Calculated properties

the gas-phase dissociative electron attachment e⁻ + TeCl(SH) → Te(SH)⁻ + Cl; r2SCAN-D4//ωB97X-D3(BJ) (remark: not checked against measurements); thermochemical threshold at 0 K 0.68 eV
gas-phase dissociative electron attachment e⁻ + BCl2(Me-amd) → BCl(Me-amd) + Cl⁻, Me-amd: N,N'-dimethylacetamidinato; r2SCAN-D4//ωB97X-D3(BJ) (remark: not checked against measurements); thermochemical threshold at 0 K 0.78 eV
the gas-phase ion-pair formation e⁻ + RuMeCl3 → RuMeCl2⁺ + Cl⁻ + e⁻; B2GP-PLYP-D3(BJ)//ωB97X-D3(BJ) (remark: not checked against measurements; a ground state's spin is unsure); thermochemical threshold at 0 K 8.22 eV
gas-phase dissociative ionization e⁻ + Ru(C6H6)(chd) → Ru(C6H6)⁺ + chd + 2 e⁻, chd: 1,3-cyclohexadiene; ωB97M-V//ωB97X-D3(BJ) (remark: not checked against measurements); thermochemical threshold at 0 K 9.53 eV
gas-phase ion-pair formation e⁻ + SiHEt2 → SiHEt⁻ + C2H5⁺ + e⁻; PBE0-D3(BJ)//ωB97X-D3(BJ) (remark: not checked against measurements); thermochemical threshold at 0 K 9.93 eV
gas-phase dissociative ionization e⁻ + InH(NMe2) → InH + NMe2⁺ + 2 e⁻; r2SCAN-D4//ωB97X-D3(BJ) (remark: not checked against measurements; a ground state's spin is unsure; the ion is taken intact, though it has a lower isomer); thermochemical threshold at 0 K 9.70 eV
gas-phase dissociative electron attachment e⁻ + n-C3F7 → CF3CF2CF + F⁻, parent molecule: heptafluoropropyl radical; PBE0-D3(BJ)//ωB97X-D3(BJ) (remark: not checked against measurements); thermochemical threshold at 0 K 1.80 eV
electron-impact ion-pair formation from gas-phase CdI2 giving CdI⁺ and I⁻; r2SCAN-D4//ωB97X-D3(BJ) (remark: not checked against measurements); thermochemical threshold at 0 K 8.07 eV
gas-phase dissociative ionization e⁻ + W(O)Me → WMe + O⁺ + 2 e⁻; CCSD(T)//ωB97X-D3(BJ) (remark: not checked against measurements; a large triples correction); thermochemical threshold at 0 K 20.84 eV
gas-phase dissociative electron attachment e⁻ + InMe → In + CH3⁻; r2SCAN-D4//ωB97X-D3(BJ) (remark: not checked against measurements); thermochemical threshold at 0 K 2.15 eV
gas-phase ion-pair formation e⁻ + NbO(OMe)2 → Nb(OMe)2⁺ + O⁻ + e⁻; B2GP-PLYP-D3(BJ)//ωB97X-D3(BJ) (remark: not checked against measurements); thermochemical threshold at 0 K 12.64 eV
gas-phase dissociative ionization e⁻ + tBu → Me2C=CH2 + H⁺ + 2 e⁻, parent molecule: tert-butyl radical; B2GP-PLYP-D3(BJ)//ωB97X-D3(BJ) (remark: not checked against measurements); thermochemical threshold at 0 K 15.06 eV
gas-phase dissociative ionization e⁻ + SbMe2(iPr) → SbMe2⁺ + iPr + 2 e⁻; ωB97M-V//ωB97X-D3(BJ) (remark: not checked against measurements); thermochemical threshold at 0 K 9.70 eV
dissociative electron attachment to gas-phase PdO producing Pd⁻ and O; ωB97M-V//ωB97X-D3(BJ) (remark: not checked against measurements); thermochemical threshold at 0 K 1.95 eV
gas-phase dissociative ionization e⁻ + Hf(NH2)2(NMe2)2 → Hf(NH2)2(NMe2)⁺ + NMe2 + 2 e⁻; B2GP-PLYP-D3(BJ)//ωB97X-D3(BJ) (remark: not checked against measurements); thermochemical threshold at 0 K 9.70 eV
gas-phase dissociative electron attachment e⁻ + SiMe2(OSiMe3)2 → (CH3)3SiOSi(CH3)2OSi(CH2)(CH3)2 + H⁻, parent molecule: octamethyltrisiloxane; B2GP-PLYP-D3(BJ)//ωB97X-D3(BJ) (remark: not checked against measurements); thermochemical threshold at 0 K 3.71 eV
the gas-phase dissociative electron attachment e⁻ + TaCl5(NHMe2) → TaCl4(NHMe2) + Cl⁻; ωB97M-V//ωB97X-D3(BJ) (remark: not checked against measurements); thermochemical threshold at 0 K -0.03 eV
gas-phase DI channel e⁻ + NiHI → 2e⁻ + NiH⁺ + I; PBE0-D3(BJ)//ωB97X-D3(BJ) (remark: not checked against measurements); thermochemical threshold at 0 K 10.83 eV
gas-phase dissociative ionization e⁻ + AsH2(NHMe) → AsH2 + NHMe⁺ (rearranged) + 2 e⁻; PBE0-D3(BJ)//ωB97X-D3(BJ) (remark: not checked against measurements); thermochemical threshold at 0 K 8.52 eV
the gas-phase dissociative ionization e⁻ + VBr3 → VBr2 + Br⁺ + 2 e⁻; ωB97M-V//ωB97X-D3(BJ) (remark: not checked against measurements); thermochemical threshold at 0 K 14.35 eV
the gas-phase dissociative electron attachment e⁻ + MoCp(NH2)2 → Mo(NH2)2⁻ + Cp; ωB97M-V//ωB97X-D3(BJ) (remark: not checked against measurements; a ground state's spin is unsure); thermochemical threshold at 0 K 2.91 eV
gas-phase dissociative ionization e⁻ + GeCpCl3 → GeCpCl2 + Cl⁺ + 2 e⁻; r2SCAN-D4//ωB97X-D3(BJ) (remark: not checked against measurements); thermochemical threshold at 0 K 16.85 eV
gas-phase DI channel e⁻ + TiOCl → 2e⁻ + TiCl⁺ + O; B2GP-PLYP-D3(BJ)//ωB97X-D3(BJ) (remark: not checked against measurements); thermochemical threshold at 0 K 14.12 eV
gas-phase dissociative electron attachment e⁻ + OSiMe3 → Si(O)Me2⁻ + CH3, parent molecule: trimethylsiloxyl radical; PBE0-D3(BJ)//ωB97X-D3(BJ) (remark: not checked against measurements); thermochemical threshold at 0 K 0.78 eV
dissociative electron attachment to gas-phase NiCl2(NH3) yielding NiCl(NH3)⁻ + Cl; ωB97M-V//ωB97X-D3(BJ) (remark: not checked against measurements; a ground state's spin is unsure; spin-contaminated); thermochemical threshold at 0 K 3.06 eV
gas-phase dissociative ionization e⁻ + IrCp(PMe3) → Ir(PMe3) + Cp⁺ + 2 e⁻; ωB97M-V//ωB97X-D3(BJ) (remark: not checked against measurements); thermochemical threshold at 0 K 11.53 eV
gas-phase dissociative ionization e⁻ + HfMeCl2 → HfCl2⁺ + CH3 + 2 e⁻; PBE0-D3(BJ)//ωB97X-D3(BJ) (remark: not checked against measurements); thermochemical threshold at 0 K 10.59 eV
gas-phase dissociative ionization e⁻ + SiH2(NMe2) → SiH2 + NMe2⁺ + 2 e⁻; ωB97M-V//ωB97X-D3(BJ) (remark: not checked against measurements; a ground state's spin is unsure; the ion is taken intact, though it has a lower isomer); thermochemical threshold at 0 K 11.68 eV
electron-induced dipolar dissociation of gaseous MgF(NH2) into MgF⁺ and NH2⁻; ωB97M-V//ωB97X-D3(BJ) (remark: not checked against measurements); thermochemical threshold at 0 K 10.69 eV
gas-phase dissociative electron attachment e⁻ + AlMe(iPr) → AlMe + iPr⁻; PBE0-D3(BJ)//ωB97X-D3(BJ) (remark: not checked against measurements); thermochemical threshold at 0 K 1.88 eV
O2CH⁺ (isomerized) + Pt + 2e⁻ channel in electron-impact ionization of gas-phase Pt(O2CH); ωB97M-V//ωB97X-D3(BJ) (remark: not checked against measurements; a ground state's spin is unsure); thermochemical threshold at 0 K 10.57 eV
gas-phase dissociative ionization e⁻ + Pt(cod) → Pt + cod⁺ + 2 e⁻, cod: 1,5-cyclooctadiene; r2SCAN-D4//ωB97X-D3(BJ) (remark: not checked against measurements; a ground state's spin is unsure); thermochemical threshold at 0 K 11.05 eV